{"formula": "HfTiSi4", "sg": "Amm2", "case": "(010) surface, 3.6 Å film", "xc": "GGA-PBEsol", "average nearest-neighbor distance [Å]": 2.448, "separation of the film's two opposite outermost atomic planes [Å]": 2.818, "minimum nearest-neighbour distance [Å]": 2.365}
{"formula": "3R-MoTe2", "sg": "R3m", "case": "2D form, N = 2 layers", "xc": "DFT-LDA", "cleavage energy Ecl [J m-2]": 0.24}